Calculated properties

[r2SCAN] underdense amorphous InGaZnO4 of density 5.53 g/cm³, In atom (bonded to 5 O; to 6 O without the defect; 2.27 Å from the defect) at an O vacancy (charge 0; the missing O was bonded to 2 In, 1 Ga and 1 Zn; nearest metals Zn at 1.5 Å, Ga at 1.6 Å, In at 2.3 Å, In at 2.6 Å and Zn at 3.8 Å) (remark: such values missed their lab check, which had only other elements; a learned potential made the glass): ¹¹⁵In nuclear quadrupole coupling constant (C_Q) = 132 MHz, η_Q = 0.71
[PBEsol ΔSCF on r²SCAN+rVV10 geometries] trimethylsilylated α-cristobalite SiO2(101) (2.4 OSiMe3/nm², 2.4 OH/nm²), C atom (in C4F6; bonded to 2 F and C) of reacted hexafluorobutadiene (turned into C5H3F6 (with CH3 from the slab, on Si)), adsorption density 0.61 nm⁻² (remark: its lab check passed, but had no case like this; one of several forms of this termination; other products may be lower): C 1s binding energy (referenced to the vacuum level of the adsorbate-free surface, calibrated to one measured line) = 294.30 eV